{"formula": "Ta5Cr2", "sg": "R-3m", "case": "-1.5% equibiaxial strain in (0001)", "xc": "DFT-PBEsol", "volume per atom [Å³/atom]": 15.6}